Simulation summary

Crystal; Symmetry; Theory; Shear modulus [GPa]; Young's modulus [GPa]; Poisson ratio; Density [g/cm³]; Hydrostatic bulk modulus [GPa]; Universal anisotropy index
Ba2ZnHfS5; Cmc2_1, orthorhombic; r2SCAN+rVV10; 27.7; 70.5; 0.27; 5.09; 50.8; 0.68